First-principles data

1. TaNbB2 in Amm2, Cl substituting for B (site 1 of 2), 12.5% Cl: GGA-PBE density of electronic states g(E) within roughly 0.4 eV on either side of the Fermi level 0.389 states/eV per atom
2. Ge3Si3C2 in P3m1, neutral Si-on-Ge antisite (next to 1 Ge and 3 Si), 32-atom cell: r²SCAN density of electronic states g(E) within roughly 0.4 eV on either side of the Fermi level 0.105 states/eV per atom
3. PdSe2 in Pa-3, neutral Pd vacancy, 24-atom cell: vdW-DF-C09 density of electronic states g(E) within roughly 0.4 eV on either side of the Fermi level 0.552 states/eV per atom
4. Ni<sub>3</sub>Pd<sub>5</sub>Ag<sub>2</sub>Cu<sub>2</sub>In<sub>4</sub> in Cm, monoclinic: AM05 density of electronic states g(E) within roughly 0.4 eV on either side of the Fermi level 0.484 states/eV per atom
5. CoNi<sub>3</sub>Si<sub>8</sub> in Cmmm, orthorhombic, Mn<sub>Ni</sub> (site 1 of 2), 1 in every 6 substituted: GGA-PBEsol density of electronic states g(E) within roughly 0.4 eV on either side of the Fermi level 0.254 states/eV per atom
6. AgAlTe2 in R-3m, neutral Te vacancy, 52-atom cell: GGA-PBE (remark: doubtful) density of electronic states g(E) within roughly 0.4 eV on either side of the Fermi level 0.245 states/eV per atom
7. ZrAlB<sub>4</sub> in Pmmm, orthorhombic, Cd<sub>Al</sub>, biaxial ε<sub>∥</sub> = +1% in (001) ∥ {10-10}_hex of the parent lattice, 25% Cd-doped: LAK density of electronic states g(E) within roughly 0.4 eV on either side of the Fermi level 0.152 states/eV per atom
8. W<sub>2</sub>AlSi<sub>3</sub> in P4mm, tetragonal, Ge<sub>Si</sub> (next to 4 Al, 1 Si and 5 W), 1 in every 12 substituted: GGA-PBEsol density of electronic states g(E) within roughly 0.4 eV on either side of the Fermi level 0.334 states/eV per atom
9. InGa<sub>2</sub>As<sub>2</sub>Sb in P3m1, trigonal, Te<sub>As</sub> (next to 1 Ga and 3 In), Te doping level: 12.5%: DFT-LDA density of electronic states g(E) within roughly 0.4 eV on either side of the Fermi level 0.133 states/eV per atom
10. HfZr<sub>2</sub>N<sub>3</sub> in I4/mmm, tetragonal, C<sub>N</sub> (next to 4 Hf and 2 Zr), C doping level: 16.7%: TPSS density of electronic states g(E) within roughly 0.4 eV on either side of the Fermi level 0.289 states/eV per atom
11. NiSb2 in Pnnm, neutral Sb interstitial, 24-atom cell: GGA-PBEsol density of electronic states g(E) within roughly 0.4 eV on either side of the Fermi level 0.452 states/eV per atom
12. CuAl2-type Ta<sub>2</sub>Ni in I4/mcm, tetragonal, Co<sub>Ni</sub>, Co doping level: 25%: GGA-PBEsol density of electronic states g(E) within roughly 0.4 eV on either side of the Fermi level 0.901 states/eV per atom
13. MoGeSi in I4mm, tetragonal, Bi<sub>Si</sub>, 1 in every 9 substituted: DFT-LDA density of electronic states g(E) within roughly 0.4 eV on either side of the Fermi level 0.220 states/eV per atom
14. TiMo<sub>2</sub>TaS<sub>8</sub> in Pmm2, orthorhombic, P<sub>S</sub> (next to 1 Mo and 2 Ti), 1 in every 32 substituted: rev-vdW-DF2 density of electronic states g(E) within roughly 0.4 eV on either side of the Fermi level 0.415 states/eV per atom
15. Y2Tl5In in I4/mmm: DFT-LDA density of electronic states g(E) within roughly 0.4 eV on either side of the Fermi level 0.519 states/eV per atom
16. TiAgZn<sub>3</sub>P<sub>4</sub> in P-43m, cubic, S<sub>P</sub>, 1 in every 16 substituted: DFT-LDA (remark: doubtful) density of electronic states g(E) within roughly 0.4 eV on either side of the Fermi level 0.308 states/eV per atom